DFT results

compound & system & theory & remark & total ionization cross section at an incident electron energy of 12 eV [Å²] & total ionization cross section at an incident electron energy of 15 eV [Å²] & total ionization cross section at an incident electron energy of 20 eV [Å²] & total ionization cross section at an incident electron energy of 30 eV [Å²] & total ionization cross section at an incident electron energy of 50 eV [Å²] & total ionization cross section at an incident electron energy of 70 eV [Å²] \\
\hline
gaseous YCl2(OEt) & name: dichloro(ethoxo)yttrium & binary-encounter-Bethe (BEB) theory on Hartree-Fock orbitals with an ωB97M-V threshold & not checked against measurements; Hartree-Fock's electronic state may differ from DFT's & 0.185 & 2.17 & 6.06 & 11.3 & 15.8 & 16.8 \\
gaseous TiF4(thf) & name: tetrafluoro(tetrahydrofuran)titanium & binary-encounter-Bethe (BEB) theory on Hartree-Fock orbitals with an ωB97M-V threshold & not checked against measurements; Hartree-Fock's electronic state may differ from DFT's & 0.0620 & 0.473 & 2.68 & 8.02 & 13.6 & 15.7 \\
gaseous InCl2Br & name: bromodichloroindium & binary-encounter-Bethe (BEB) theory on Hartree-Fock orbitals with an ωB97M-V threshold & not checked against measurements & 0.116 & 1.75 & 5.12 & 9.19 & 12.5 & 13.1 \\
gaseous AcOMe & name: methyl acetate & binary-encounter-Bethe (BEB) theory on Hartree-Fock orbitals with an ωB97M-V threshold & not checked against measurements & 0.119 & 0.541 & 2.19 & 5.35 & 8.45 & 9.45 \\
gaseous GaCl3(py) & name: trichloro(pyridine)gallium & binary-encounter-Bethe (BEB) theory on Hartree-Fock orbitals with an ωB97M-V threshold & not checked against measurements & 0.250 & 2.83 & 7.69 & 14.8 & 21.1 & 22.5 \\
gaseous SnF4(NMe3) & name: tetrafluoro(trimethylamine)tin & binary-encounter-Bethe (BEB) theory on Hartree-Fock orbitals with an ωB97M-V threshold & not checked against measurements & 0.0421 & 0.277 & 2.36 & 7.47 & 12.8 & 14.8 \\
gaseous GeF2Br & name: bromodifluorogermyl radical & binary-encounter-Bethe (BEB) theory on Hartree-Fock orbitals with an ωB97M-V threshold & not checked against measurements & 0.112 & 0.839 & 2.36 & 4.93 & 7.21 & 7.85 \\
gaseous RhF3 & name: rhodium trifluoride & binary-encounter-Bethe (BEB) theory on Hartree-Fock orbitals with an ωB97M-V threshold & not checked against measurements; Hartree-Fock's electronic state may differ from DFT's & 0.00426 & 0.0698 & 0.758 & 2.88 & 5.20 & 6.21 \\
gaseous BiF4 & name: bismuth tetrafluoride & binary-encounter-Bethe (BEB) theory on Hartree-Fock orbitals with an ωB97M-V threshold & not checked against measurements; its ionization threshold is unsure & 0.00660 & 0.0923 & 0.635 & 2.77 & 5.19 & 6.27 \\
gaseous SiCl2BrI & name: bromodichloroiodosilane & binary-encounter-Bethe (BEB) theory on Hartree-Fock orbitals with an ωB97M-V threshold & not checked against measurements & 0.776 & 3.06 & 7.49 & 13.0 & 16.8 & 17.2 \\
gaseous AlH2(OSiMe3) & name: dihydrido(trimethylsiloxo)aluminium & binary-encounter-Bethe (BEB) theory on Hartree-Fock orbitals with an ωB97M-V threshold & not checked against measurements & 0.362 & 1.68 & 5.69 & 11.3 & 15.7 & 16.5 \\
gaseous GaEtCl2 & name: dichloro(ethyl)gallium & binary-encounter-Bethe (BEB) theory on Hartree-Fock orbitals with an ωB97M-V threshold & not checked against measurements & 0.155 & 1.50 & 4.84 & 9.42 & 13.2 & 14.0 \\
gaseous GeF3(NH2) & name: aminotrifluorogermane & binary-encounter-Bethe (BEB) theory on Hartree-Fock orbitals with an ωB97M-V threshold & not checked against measurements & 0.0189 & 0.249 & 0.950 & 3.26 & 5.79 & 6.84 \\
gaseous NiCl2(NH3) & name: amminedichloronickel & binary-encounter-Bethe (BEB) theory on Hartree-Fock orbitals with an ωB97M-V threshold & not checked against measurements; Hartree-Fock's electronic state may differ from DFT's & 0.224 & 1.83 & 4.39 & 7.97 & 11.0 & 11.8 \\
gaseous GeCl3(NH2) & name: aminotrichlorogermane & binary-encounter-Bethe (BEB) theory on Hartree-Fock orbitals with an ωB97M-V threshold & not checked against measurements & 0.114 & 1.32 & 4.63 & 9.31 & 13.2 & 14.0 \\
gaseous SbO2F & name: fluorodioxoantimony & binary-encounter-Bethe (BEB) theory on Hartree-Fock orbitals with an ωB97M-V threshold & not checked against measurements & 0.00230 & 0.271 & 1.44 & 3.60 & 5.74 & 6.53 \\